With PET-OMat-S (machine-learned potential), we obtain for orthorhombic B5N3As2 (Imm2, #44) (remark: without LO-TO splitting) a highest phonon wavenumber at q = 0 (without LO–TO splitting) of 991 cm-1.
Calculations on V3Cu3Sn2 (P-6m2) with MACE-MPA-0 (machine-learned potential) yield a lowest q = 0 optical phonon frequency ν_opt (minus sign if imaginary) of 74.92 cm-1.
Calculations on tetragonal Sr2ZrSnO6 (P4/mmm, #123) with PBEsol yield an average volume per atom of 13.7 Å³/atom.
Calculations on hexagonal Y5Sb3 (P63/mcm, #193) with PET-MAD-S 1.6 (machine-learned potential) yield an average volume per atom of 27.6 Å³/atom.
With PBE, we obtain for rhombohedral Hf5CN4 (R-3m, #166) ((0001)-plane biaxial strain: -3.6%) a N(E) within ~0.2 eV of EF of 0.266 states/eV per atom.
With MACE-MPA-0 (machine-learned potential), we obtain for orthorhombic AgCuAl (Imm2, #44) (uniaxial strain ε = +3% along [001]) an average volume per atom of 14.7 Å³/atom.
Calculations on orthorhombic NaRb3H4 (Pmmm, #47) (+1% axial strain along [010] at fixed cross-section) with PBE (remark: doubtful) yield an orientationally averaged effective hole mass (harmonic average) of 0.873 m_0.
Calculations on KNaFe4As4 (Cmmm) (spins alternating (001) planes) with LDA (remark: doubtful: it includes the strain energy of another functional's geometry) yield an E − EFM (reference started ferromagnetic) of 32.58 meV per Fe atom.